{"compound": "CuNiO2", "space_group": "C2/c", "method": "r²SCAN", "⟨d⟩ from the Cu site to its 2 NNs [Å]": 1.832}
{"compound": "Cu3NO3Se", "space_group": "R3c", "method": "GGA-PBEsol", "remark": "doubtful", "⟨d⟩ from the Cu site to its 2 NNs [Å]": 1.856}